{"formula": "ditungsten carbide (W2C)", "sg": "P-31m, trigonal", "case": "Re dissolved, rich limits set by the pure elements or spontaneous vacancies, ignoring other compounds", "xc": "RPBE on r2SCAN geometries", "remark": "the same calculation in r2SCAN missed its lab check", "equilibrium activation energy Q for diffusion via W vacancies in the W-rich limit, measured from its lowest-energy site [eV]": 3.88, "activation energy for W-vacancy-mediated diffusion at equilibrium under C-rich conditions, referenced to the most stable site [eV]": 3.82}
{"formula": "tungsten disilicide (WSi2)", "sg": "I4/mmm, tetragonal", "case": "Rh dissolved, rich limits set by the pure elements or spontaneous vacancies, ignoring other compounds", "xc": "optB86b-vdW on r2SCAN geometries", "remark": "the same calculation in r2SCAN missed its lab check; may not be converged with the cell's size; this route is in doubt", "equilibrium activation energy Q for diffusion via W vacancies in the W-rich limit, measured from its lowest-energy site [eV]": 9.05, "activation energy for Si-vacancy-mediated diffusion at equilibrium under W-rich conditions, referenced to the most stable site [eV]": 2.71, "activation energy for W-vacancy-mediated diffusion at equilibrium under Si-rich conditions, referenced to the most stable site [eV]": 8.13, "equilibrium activation energy Q for diffusion via Si vacancies in the Si-rich limit, measured from its lowest-energy site [eV]": 4.55}